FeBaSO6 in P312 was studied in PET-OMat-S+D3(BJ) (machine-learned potential), where its elastic constant C44 equals 41.06 GPa, its isotropic Poisson ratio (VRH) equals 0.308, its polycrystalline longitudinal sound velocity equals 5.994 km s⁻¹, its transverse wave speed cT in a polycrystalline solid equals 3.157 km s⁻¹ and its ΘD (elastic) equals 444.4 K.